Relaxed structures from a DFT study of interstitial O near the interface of amorphous HfO2 on amorphous In3GaZn2O8

They can include metastable forms and reference structures, such as a clean host or a free molecule. Learned potentials proposed many of the starting structures, and made any amorphous part.

A periodic cell (Ga10Hf40In30O161Zn20, charge +1, net moment 1 μB), relaxed in r2SCAN:
261
Lattice="11 0 0 0 11 0 0 0 26.6804" pbc="T T T"
O 4.351 5.733 0.333
In 1.729 9.252 0.277
O 5.07 0.002 0.532
Ga 0.842 4.077 0.747
O 3.478 8.255 0.74
O 10.516 5.39 0.919
In 9.632 1.827 0.959
Zn 5.062 1.875 1.074
O 0.41 7.78 1.138
O 6.997 5.295 1.438
Zn 6.915 7.394 1.429
O 7.43 9.636 1.483
O 8.863 7.333 1.609
In 9.63 9.382 1.808
O 0.575 2.613 1.918
O 0.716 10.197 1.934
In 1.872 0.947 2.018
O 1.942 5.032 2.007
In 4.864 9.497 1.974
In 3.664 6.493 2.113
Zn 7.222 0.411 2.247
In 8.881 5.251 2.333
O 3.562 2.16 2.403
Ga 0.738 6.448 2.41
O 9.236 0.397 2.491
O 6.394 2.253 2.541
Zn 5.923 4.107 2.464
O 9.124 3.186 2.771
O 5.391 7.597 2.77
O 3.142 10.406 2.969
Zn 3.02 3.785 3.306
O 2.127 7.314 3.315
O 4.593 5.007 3.484
O 5.815 10.691 3.55
O 10.524 5.883 3.673
In 1.571 9.227 3.747
Zn 4.301 0.881 3.786
O 10.292 9.078 3.915
Zn 7.742 2.392 3.977
In 10.978 3.416 3.965
O 0.695 1.293 4.238
O 7.903 5.615 4.236
In 9.969 0.126 4.518
In 5.786 6.569 4.654
In 9.253 7.361 4.667
O 1.862 3.853 4.841
O 7.296 8.079 4.903
O 8.034 0.675 4.984
In 6.672 9.937 5.336
O 3.528 1.376 5.433
O 7.069 3.067 5.693
O 9.805 3.679 5.651
O 3.878 6.879 5.74
Ga 8.091 4.635 5.846
O 1.882 9.174 5.818
In 1.566 1.342 6.179
In 2.633 5.235 6.206
O 6.314 5.468 6.337
O 4.763 9.703 6.345
O 10.735 0.084 6.514
O 9.892 7.953 6.553
Ga 3.413 8.434 6.582
Ga 4.256 0.421 6.831
Zn 5.492 3.562 6.839
Zn 0.307 9.199 6.947
In 7.633 1.418 7.005
O 7.488 10.339 7.234
O 5.561 1.545 7.413
O 1.007 5.573 7.411
O 3.812 4.17 7.496
O 8.79 5.333 7.461
In 10.571 4.018 7.662
O 2.731 0.363 7.835
O 0.872 2.326 7.917
Ga 9.135 7.081 7.937
O 9.107 2.339 8.092
Zn 6.447 6.035 8.125
O 2.999 8.1 8.407
In 10.372 0.61 8.547
O 6.353 4.051 8.772
O 7.543 7.573 8.771
Zn 1.392 6.683 8.943
O 0.511 9.749 8.857
In 7.062 9.677 9.128
O 10.402 7.034 9.283
Zn 5.394 1.266 9.416
Zn 2.105 2.042 9.381
In 2.628 9.951 9.429
In 4.356 4.409 9.541
O 7.273 1.205 9.646
In 8.051 3.405 9.727
O 5.339 6.382 9.728
O 4.977 10.315 9.653
O 10.086 4.269 9.808
O 9.077 10.044 9.788
O 3.986 2.409 9.898
O 2.679 5.631 10.134
Ga 10.532 8.788 10.27
O 10.47 1.238 10.504
In 3.741 7.387 10.534
O 2.271 0.487 10.739
O 1.361 7.932 10.676
Ga 9.809 5.91 10.795
In 6.957 7.027 11.044
In 8.539 0.678 11.19
O 1.66 3.011 11.164
O 8.006 5.267 11.151
O 9.189 7.649 11.344
O 6.701 9.087 11.253
O 3.52 9.114 11.624
Ga 5.144 10.11 11.631
O 8.521 2.748 11.735
In 10.639 3.046 11.654
Zn 0.721 0.344 11.856
In 3.532 1.929 11.956
In 2.065 4.864 12.024
O 4.045 4.077 12.057
O 10.823 9.614 12.083
O 5.392 0.897 12.23
O 10.896 5.274 12.202
O 5.206 6.801 12.43
In 1.534 8.417 12.692
Zn 8.089 4.254 12.914
In 8.794 8.982 12.866
O 7.999 10.887 12.99
O 10.791 1.464 13.166
Ga 4.987 5.133 13.195
O 2.113 6.45 13.461
O 2.603 0.917 13.559
O 6.404 4.132 13.74
O 5.229 9.854 13.677
O 1.274 3.767 13.894
O 7.618 7.569 13.855
O 10.838 7.518 14.016
Zn 5.758 7.976 13.951
Hf 6.322 0.476 14.237
O 9.311 4.555 14.364
Hf 0.19 5.387 14.416
Zn 3.42 10.344 14.405
Zn 9.747 0.73 14.717
Hf 1.196 1.893 14.737
O 9.95 8.285 14.662
O 2.254 8.762 14.652
O 4.337 5.338 14.944
O 5.167 1.977 15.062
O 8.053 0.371 15.407
Hf 3.083 6.956 15.389
O 0.47 10.939 15.414
Zn 8.347 6.796 15.482
O 10.443 2.436 15.684
Hf 5.83 3.933 15.729
O 4.851 7.984 15.661
O 1.585 5.697 15.983
O 2.466 2.401 16.229
O 10.075 5.942 16.199
O 5.794 10.798 16.168
O 7.484 2.791 16.318
O 7.037 5.451 16.312
O 3.081 10.753 16.316
Hf 9.238 3.887 16.417
Hf 1.353 9.733 16.727
Hf 4.326 1.26 16.85
O 7.641 7.97 16.987
O 2.436 7.829 17.245
Hf 5.792 8.951 17.181
Hf 7.781 0.928 17.329
O 4.699 3.428 17.314
O 10.787 8.286 17.41
O 0.095 4.108 17.628
Hf 0.624 6.406 17.688
O 9.481 10.703 17.668
Hf 1.98 3.344 17.909
O 8.623 4.672 18.203
O 5.935 1.295 18.317
O 9.201 2.089 18.272
Hf 7.086 6.04 18.301
Hf 9.026 8.826 18.333
O 5.3 7.403 18.4
O 4.485 9.906 18.524
O 7.207 10.041 18.498
O 1.28 10.671 18.499
O 3.354 1.932 18.68
O 2.174 5.176 18.759
O 0.877 2.137 19.125
Hf 10.463 0.577 19.256
O 5.984 4.845 19.307
Hf 5.241 3.035 19.437
Hf 10.025 3.685 19.45
Hf 3.632 8.163 19.423
O 10.672 5.892 19.516
O 8.328 7.203 19.469
O 1.512 7.733 19.761
O 10.001 9.493 20.003
Hf 5.887 10.714 20.029
Hf 2.492 0.7 20.094
O 6.82 2.461 20.505
O 4.508 1.043 20.727
O 9.807 1.954 20.725
O 8.693 4.528 20.733
Hf 1.523 5.787 20.664
O 3.639 6.576 20.672
O 2.716 9.735 20.754
O 5.07 9.034 20.906
O 0.627 0.199 21.018
O 0.468 4.001 21.048
O 4.299 3.703 21.144
Hf 9.284 6.369 21.142
Hf 0.703 9.088 21.201
O 7.319 10.657 21.378
O 2.294 1.942 21.723
O 0.096 6.992 21.891
Hf 7.49 3.487 22.004
Hf 0.308 2.155 22.098
O 8.021 7.63 22.092
Hf 4.403 5.498 22.236
O 6.416 5.208 22.394
O 2.259 5.642 22.552
Hf 3.9 9.145 22.609
Hf 4.151 2.153 22.654
Hf 8.205 9.542 22.671
O 1.96 8.571 22.833
O 10.219 9.411 22.804
O 4.203 0.039 23.126
O 8.866 5.382 23.092
O 6.192 2.36 23.262
O 8.902 2.618 23.287
O 4.803 7.379 23.286
O 4.033 4.05 23.63
O 0.604 0.675 23.738
O 0.444 3.254 23.827
Hf 7.266 6.594 23.811
Hf 1.351 6.872 23.84
O 7.28 8.655 24.273
O 8.615 10.928 24.269
Hf 9.731 4.205 24.548
O 3.216 1.837 24.567
Hf 7.521 1.712 24.696
Hf 10.509 10.249 24.702
O 6.135 0.192 24.94
O 10.933 5.91 24.917
O 3.741 9.203 24.871
O 5.759 5.792 25
O 2.805 6.304 25.063
Hf 4.129 0.123 25.275
Hf 1.18 1.89 25.282
O 0.588 8.502 25.253
O 8.054 3.512 25.507
O 8.402 6.273 25.511
Hf 3.868 4.306 25.601
Hf 4.488 7.38 25.597
Hf 7.287 9.886 26.085
O 10.849 0.56 26.219
O 10.605 3.12 26.205
O 9.294 9.146 26.231
O 5.31 3.137 26.345
O 2.178 3.508 26.292
Zn 6.768 4.695 26.308
Hf 10.036 7.112 26.362
O 2.389 0.311 26.526
O 6.045 8.286 26.565
O 7.924 0.963 26.668

A periodic cell (Ga10Hf40In30O161Zn20, charge +1, net moment 1 μB), relaxed in r2SCAN:
261
Lattice="11 0 0 0 11 0 0 0 26.6804" pbc="T T T"
O 4.366 5.735 0.335
In 1.732 9.243 0.281
O 5.077 10.992 0.521
Ga 0.83 4.068 0.745
O 3.482 8.25 0.739
In 9.623 1.819 0.946
O 10.513 5.384 0.916
Zn 5.073 1.858 1.084
O 0.411 7.77 1.129
O 7.004 5.278 1.422
Zn 6.906 7.372 1.429
O 7.436 9.651 1.483
O 8.855 7.329 1.58
In 9.63 9.377 1.802
O 0.573 2.599 1.907
O 0.716 10.189 1.93
In 1.874 0.941 2.013
O 1.943 5.027 1.996
In 4.866 9.492 1.971
In 3.666 6.489 2.115
Zn 7.23 0.397 2.303
In 8.882 5.255 2.333
O 3.567 2.15 2.41
Ga 0.741 6.441 2.41
O 9.246 0.396 2.482
O 6.415 2.25 2.521
Zn 5.926 4.103 2.465
O 9.137 3.191 2.754
O 5.396 7.593 2.772
O 3.139 10.397 2.962
Zn 3.026 3.78 3.307
O 2.126 7.312 3.31
O 4.598 5.005 3.481
O 5.802 10.684 3.559
O 10.517 5.893 3.67
Zn 4.279 0.864 3.808
In 1.57 9.223 3.751
O 10.287 9.075 3.903
Zn 7.761 2.417 3.957
In 10.984 3.4 3.966
O 0.704 1.283 4.24
O 7.895 5.626 4.227
In 9.974 0.119 4.518
In 5.779 6.572 4.67
In 9.253 7.365 4.679
O 1.859 3.873 4.828
O 8.033 0.678 4.946
O 7.294 8.083 4.911
In 6.661 9.938 5.346
O 3.531 1.374 5.456
O 9.789 3.648 5.638
O 7.056 3.088 5.654
O 3.869 6.889 5.739
Ga 8.088 4.645 5.836
O 1.887 9.19 5.818
In 1.562 1.317 6.195
In 2.619 5.242 6.215
O 6.321 5.479 6.356
O 4.763 9.71 6.369
O 10.724 0.08 6.519
O 9.911 7.975 6.549
Ga 3.41 8.438 6.602
Zn 5.498 3.585 6.841
Ga 4.27 0.434 6.868
In 7.652 1.45 6.947
Zn 0.329 9.206 6.972
O 7.494 10.377 7.223
O 5.588 1.575 7.403
O 8.819 5.353 7.419
O 1.004 5.556 7.436
O 3.817 4.191 7.496
In 10.548 4.008 7.667
O 2.725 0.375 7.841
O 0.855 2.326 7.917
Ga 9.15 7.093 7.926
O 9.082 2.337 8.1
Zn 6.468 6.036 8.159
O 2.973 8.097 8.416
In 10.329 0.593 8.555
O 7.56 7.578 8.749
O 6.374 4.054 8.792
O 0.533 9.754 8.878
Zn 1.403 6.689 8.964
In 7.053 9.671 9.097
Zn 2.127 2.058 9.347
O 10.411 7.027 9.275
Zn 5.449 1.343 9.402
In 2.652 9.956 9.447
In 4.366 4.455 9.534
O 4.968 10.418 9.561
O 9.079 10.043 9.736
O 7.303 1.228 9.767
In 8.024 3.346 9.809
O 10.031 4.263 9.813
O 5.349 6.403 9.761
O 4.001 2.453 9.876
O 2.679 5.639 10.165
Ga 10.523 8.79 10.264
O 10.441 1.232 10.506
In 3.734 7.384 10.623
O 2.299 0.537 10.715
Ga 9.785 5.923 10.788
O 1.317 7.903 10.757
In 6.977 7.067 11.11
O 6.594 9.096 11.142
O 1.656 3.024 11.165
O 7.996 5.274 11.217
In 8.571 0.569 11.277
O 9.175 7.676 11.318
O 3.514 9.198 11.541
Ga 5.125 10.179 11.524
In 10.627 3.045 11.612
Zn 0.767 0.366 11.821
In 3.561 1.95 11.92
O 8.524 2.722 11.86
In 2.056 4.852 12.047
O 4.056 4.07 12.075
O 10.815 9.678 12.071
O 5.445 0.928 12.206
O 10.85 5.252 12.204
O 5.102 6.822 12.42
In 1.324 8.333 12.804
Zn 8.16 4.286 12.988
O 8.074 10.656 13.041
O 10.814 1.464 13.129
In 9.102 8.759 13.108
Ga 4.986 5.149 13.186
O 2.597 0.997 13.533
O 2.153 6.445 13.458
O 7.509 7.55 13.684
O 5.17 9.93 13.664
O 6.46 4.288 13.814
Zn 5.666 8.097 13.816
O 1.203 3.88 13.942
O 10.629 7.547 13.979
Hf 6.345 0.473 14.198
Zn 3.346 10.388 14.314
Hf 0.142 5.633 14.361
Zn 9.773 0.622 14.634
O 9.275 4.757 14.594
Hf 1.173 1.997 14.66
O 2.268 8.76 14.664
O 4.259 5.284 14.915
O 5.14 1.975 15.036
O 0.505 10.913 15.343
O 8.059 0.451 15.363
Zn 7.651 6.764 15.361
Hf 3.121 6.96 15.352
O 10.385 2.315 15.613
O 4.89 7.969 15.61
Hf 5.722 3.913 15.737
O 1.554 5.86 16.007
O 2.43 2.349 16.222
O 5.853 10.857 16.184
O 7.414 2.813 16.31
O 3.173 10.708 16.278
Hf 9.227 3.696 16.411
O 6.67 5.545 16.455
O 10.335 6.103 16.483
O 9.195 6.726 16.698
Hf 1.395 9.783 16.668
Hf 4.311 1.256 16.844
O 7.517 8.255 16.81
Hf 5.69 9.012 17.16
Hf 7.727 0.858 17.303
O 4.614 3.441 17.343
O 2.621 7.864 17.323
O 10.958 8.393 17.411
O 0.069 4.011 17.543
O 9.448 10.671 17.616
Hf 1.963 3.316 17.896
Hf 0.944 6.62 17.872
O 8.587 4.653 18.116
O 9.178 2.076 18.198
Hf 9.041 8.748 18.181
O 5.899 1.313 18.313
Hf 6.999 6.004 18.397
O 5.348 7.447 18.458
O 7.193 10.075 18.536
O 1.28 10.739 18.453
O 4.451 9.963 18.579
O 3.32 1.903 18.676
O 2.207 5.124 18.807
O 0.845 2.157 19.134
Hf 10.441 0.545 19.205
Hf 10.015 3.685 19.401
O 5.946 4.812 19.412
O 8.309 7.222 19.419
Hf 5.177 2.993 19.464
O 10.702 5.896 19.483
Hf 3.679 8.183 19.47
O 1.54 7.685 19.724
O 10.021 9.441 19.904
Hf 5.902 10.747 20.047
Hf 2.466 0.686 20.093
O 6.786 2.413 20.495
O 4.479 1.067 20.731
O 9.768 1.955 20.666
O 8.648 4.545 20.653
Hf 1.516 5.729 20.727
O 3.63 6.578 20.717
O 2.677 9.721 20.755
O 5.065 9.06 20.937
O 0.576 0.181 20.991
O 0.415 3.998 21.055
Hf 9.285 6.369 21.093
O 4.242 3.697 21.165
Hf 0.662 9.079 21.187
O 7.305 10.671 21.427
O 2.247 1.924 21.727
O 0.102 6.978 21.863
Hf 7.494 3.462 21.965
Hf 0.249 2.127 22.084
O 8.017 7.606 22.067
Hf 4.408 5.489 22.264
O 6.417 5.18 22.394
O 2.248 5.609 22.594
Hf 3.877 9.141 22.626
Hf 4.118 2.15 22.66
Hf 8.187 9.514 22.673
O 1.938 8.56 22.826
O 10.21 9.395 22.775
O 8.888 5.36 23.038
O 4.176 0.038 23.125
O 6.185 2.351 23.229
O 8.915 2.591 23.236
O 4.78 7.372 23.294
O 0.578 0.664 23.718
O 4.038 4.042 23.656
O 0.43 3.24 23.809
Hf 7.286 6.563 23.798
Hf 1.357 6.873 23.865
O 7.279 8.62 24.274
O 8.613 10.901 24.254
Hf 9.725 4.207 24.527
O 3.194 1.826 24.567
Hf 7.521 1.688 24.653
Hf 10.504 10.234 24.694
O 6.129 0.178 24.92
O 10.939 5.896 24.913
O 3.737 9.198 24.87
O 5.773 5.796 24.996
O 2.804 6.31 25.088
Hf 4.122 0.12 25.276
Hf 1.162 1.886 25.264
O 0.584 8.493 25.251
O 8.028 3.504 25.438
O 8.429 6.226 25.477
Hf 3.853 4.307 25.622
Hf 4.505 7.378 25.597
Hf 7.285 9.891 26.09
O 10.844 0.546 26.201
O 10.585 3.115 26.192
O 9.288 9.134 26.22
O 2.159 3.5 26.282
Zn 6.758 4.662 26.299
O 5.289 3.133 26.358
Hf 10.034 7.103 26.362
O 2.385 0.3 26.525
O 7.93 0.963 26.626
O 6.046 8.289 26.577

A periodic cell (Ga10Hf40In30O161Zn20, charge +2), relaxed in r2SCAN:
261
Lattice="11 0 0 0 11 0 0 0 26.6804" pbc="T T T"
O 4.375 5.721 0.331
In 1.744 9.242 0.295
O 5.097 10.975 0.513
Ga 0.835 4.068 0.75
O 3.496 8.242 0.731
O 10.509 5.375 0.902
In 9.622 1.817 0.954
Zn 5.075 1.846 1.083
O 0.422 7.758 1.125
O 7.007 5.27 1.415
Zn 6.91 7.364 1.433
O 7.442 9.647 1.483
O 8.86 7.321 1.561
In 9.633 9.372 1.803
O 0.572 2.6 1.907
O 0.718 10.181 1.932
In 1.863 0.939 2.044
O 1.944 5.024 2
In 4.868 9.486 1.977
In 3.671 6.477 2.111
Zn 7.234 0.384 2.32
In 8.885 5.249 2.327
O 3.568 2.143 2.406
Ga 0.749 6.441 2.416
O 9.249 0.39 2.483
O 6.415 2.239 2.519
Zn 5.934 4.095 2.466
O 9.134 3.184 2.75
O 5.398 7.584 2.766
O 3.142 10.39 2.959
Zn 3.03 3.77 3.313
O 2.137 7.31 3.308
O 4.6 4.995 3.477
O 5.801 10.673 3.561
O 10.519 5.886 3.664
Zn 4.287 0.861 3.802
In 1.574 9.216 3.757
O 10.288 9.066 3.899
Zn 7.762 2.409 3.957
In 10.979 3.4 3.962
O 0.708 1.276 4.227
O 7.894 5.619 4.218
In 9.974 0.113 4.516
In 5.776 6.565 4.664
In 9.251 7.357 4.677
O 1.855 3.858 4.831
O 8.03 0.668 4.944
O 7.291 8.073 4.909
O 3.526 1.375 5.443
In 6.66 9.926 5.351
O 7.049 3.08 5.648
O 9.783 3.64 5.633
O 3.867 6.881 5.738
Ga 8.081 4.64 5.828
O 1.888 9.183 5.82
In 1.559 1.34 6.188
In 2.611 5.24 6.21
O 6.313 5.47 6.347
O 4.759 9.708 6.369
O 10.727 0.089 6.51
O 9.902 7.983 6.542
Ga 3.412 8.431 6.598
Zn 5.488 3.578 6.823
Ga 4.258 0.433 6.852
In 7.638 1.442 6.941
Zn 0.323 9.211 6.959
O 7.483 10.371 7.227
O 5.575 1.569 7.4
O 8.812 5.359 7.404
O 0.997 5.554 7.433
O 3.806 4.175 7.483
In 10.536 4.011 7.659
O 2.721 0.39 7.839
O 0.845 2.33 7.92
Ga 9.133 7.101 7.913
O 9.067 2.334 8.094
Zn 6.461 6.04 8.146
O 2.98 8.097 8.415
In 10.323 0.6 8.543
O 7.543 7.58 8.742
O 6.365 4.059 8.779
O 0.521 9.763 8.863
Zn 1.391 6.68 8.961
In 7.038 9.672 9.103
Zn 2.124 2.058 9.346
O 10.393 7.03 9.265
Zn 5.42 1.326 9.391
In 2.636 9.959 9.432
In 4.363 4.454 9.512
O 4.938 10.402 9.589
O 9.067 10.044 9.733
O 7.277 1.21 9.755
In 8.003 3.335 9.792
O 10.001 4.263 9.801
O 5.341 6.406 9.755
O 3.996 2.458 9.887
O 2.682 5.624 10.16
Ga 10.515 8.793 10.24
O 10.426 1.236 10.498
In 3.72 7.387 10.593
O 2.3 0.529 10.721
O 1.328 7.905 10.707
Ga 9.752 5.924 10.764
In 6.952 7.062 11.105
O 1.645 3.015 11.175
O 7.976 5.268 11.235
O 6.593 9.104 11.162
In 8.551 0.567 11.262
O 9.14 7.673 11.295
Ga 5.105 10.169 11.546
In 10.608 3.05 11.592
O 3.494 9.172 11.584
Zn 0.747 0.382 11.803
O 8.502 2.705 11.836
In 3.56 1.945 11.922
In 2.069 4.845 12.044
O 10.824 9.679 12.025
O 4.054 4.052 12.123
O 5.448 0.927 12.224
O 10.858 5.259 12.154
O 5.101 6.806 12.432
In 1.389 8.367 12.747
Zn 8.1 4.232 12.98
O 10.816 1.483 13.134
In 9.088 8.786 13.056
O 8.107 10.695 13.074
Ga 4.947 5.154 13.239
O 2.158 6.452 13.437
O 2.616 1.001 13.553
O 7.488 7.641 13.73
O 5.154 9.931 13.668
O 10.648 7.582 13.833
Zn 5.607 8.09 13.823
O 6.445 4.336 13.884
O 1.208 3.903 13.954
Hf 6.339 0.478 14.194
Hf 0.061 5.654 14.251
Zn 3.335 10.381 14.332
O 9.354 4.545 14.523
Zn 9.774 0.592 14.621
Hf 1.186 2.024 14.637
O 2.267 8.754 14.66
O 4.215 5.292 14.977
O 5.192 1.99 15.088
O 0.464 10.829 15.322
O 8.043 0.562 15.384
Zn 7.589 6.809 15.374
Hf 3.049 6.963 15.374
O 4.856 7.966 15.645
O 10.454 2.228 15.689
Hf 5.727 3.937 15.801
O 9.553 6.773 15.833
O 1.297 6.02 15.945
O 2.439 2.333 16.219
O 5.844 10.812 16.164
O 3.129 10.699 16.294
O 7.438 2.902 16.415
Hf 9.331 3.651 16.397
O 6.704 5.569 16.474
Hf 1.356 9.762 16.679
Hf 4.292 1.23 16.84
O 9.899 5.873 16.758
O 7.537 8.053 17.004
Hf 5.705 9.015 17.168
Hf 7.735 0.944 17.321
O 2.546 7.844 17.331
O 4.528 3.471 17.361
O 10.849 8.357 17.469
O 0.155 4.036 17.565
O 9.441 10.755 17.664
Hf 2.06 3.327 17.897
Hf 0.837 6.596 17.885
O 8.722 4.879 18.048
O 9.196 2.186 18.222
O 5.897 1.323 18.29
Hf 9.013 8.858 18.309
Hf 6.957 6.177 18.391
O 5.303 7.45 18.479
O 7.186 10.085 18.517
O 1.262 10.733 18.464
O 4.46 9.951 18.55
O 3.343 1.866 18.676
O 2.217 5.172 18.787
Hf 10.474 0.595 19.235
O 0.899 2.183 19.156
O 6.048 4.782 19.303
Hf 10.156 3.708 19.44
Hf 5.207 3.002 19.462
O 10.726 5.871 19.534
O 8.36 7.243 19.465
Hf 3.624 8.202 19.466
O 1.508 7.701 19.736
O 10.002 9.518 19.971
Hf 2.479 0.7 20.117
Hf 5.899 10.745 20.059
O 6.809 2.407 20.486
O 8.653 4.523 20.556
O 4.497 1.068 20.736
O 9.815 1.986 20.689
Hf 1.557 5.757 20.736
O 3.636 6.602 20.716
O 2.683 9.728 20.751
O 5.064 9.07 20.924
O 0.601 0.197 21.016
O 4.268 3.72 21.138
O 0.464 4.007 21.087
Hf 9.304 6.335 21.129
Hf 0.673 9.092 21.223
O 7.323 10.651 21.407
O 2.275 1.937 21.746
O 0.116 6.978 21.88
Hf 7.544 3.458 21.956
Hf 0.279 2.123 22.134
O 8.055 7.596 22.084
Hf 4.429 5.498 22.271
O 6.44 5.177 22.36
O 2.277 5.623 22.599
Hf 3.9 9.139 22.636
Hf 4.148 2.157 22.668
Hf 8.208 9.512 22.679
O 1.959 8.566 22.828
O 10.232 9.392 22.795
O 8.891 5.298 22.989
O 4.186 0.042 23.122
O 6.219 2.357 23.207
O 8.951 2.579 23.242
O 4.819 7.37 23.283
O 4.064 4.043 23.645
O 0.598 0.663 23.738
O 0.463 3.245 23.833
Hf 7.288 6.559 23.794
Hf 1.371 6.877 23.878
O 8.628 10.898 24.249
O 7.285 8.617 24.267
Hf 9.741 4.202 24.545
O 3.223 1.838 24.574
Hf 7.539 1.683 24.652
Hf 10.513 10.231 24.717
O 6.141 0.181 24.909
O 10.953 5.893 24.906
O 3.767 9.191 24.86
O 5.783 5.784 24.987
O 2.822 6.304 25.084
Hf 4.135 0.117 25.278
Hf 1.184 1.876 25.292
O 0.6 8.49 25.257
O 8.035 3.501 25.433
O 8.46 6.205 25.431
Hf 3.861 4.294 25.618
Hf 4.52 7.37 25.605
Hf 7.286 9.891 26.093
O 10.856 0.538 26.219
O 10.59 3.102 26.192
O 9.292 9.129 26.216
O 2.167 3.5 26.291
Zn 6.754 4.642 26.3
O 5.295 3.12 26.354
Hf 10.044 7.1 26.362
O 2.398 0.296 26.521
O 7.943 0.958 26.617
O 6.067 8.273 26.57
